Calculated properties

When zinc aluminum oxide (Zn2Al2O5) (#26) is calculated with r2SCAN meta-GGA, the theoretical band gap is 2.97 eV.
When Ba2FP (#15) is calculated with r2SCAN meta-GGA, the mass per unit volume is 4.42 g cm⁻³, the signed distance to the hull of all other phases (positive above) is 72 meV/atom and the atomization energy per atom is 4.36 eV atom⁻¹.